DFT results

Within a mean-field microkinetic model on rev-vdW-DF2 (worse than guessing on published processes), thermal ALD of NbSi2 on Si-terminated NbSi2(10-12) from Nb(CH3O)5, then SiH4, then H2 (doses: 10 Pa for 2 s then 100 Pa for 10 s then 100 Pa for 10 s, with 5 s purges) (remark: this model missed its lab check; growth from the precursor alone may be false; the model has no sink for the precursor's carbon, so any that stays limits growth; saturation is unsure, as dense layers rebuild the surface; no growth of NbSi2, with solid SiC favoured; that may be false, as this functional puts deposition too far uphill) is found to have a net per-cycle Nb growth at 100 °C of 0.00 atoms/nm² and a net per-cycle Si growth at 100 °C of 0.00 atoms/nm².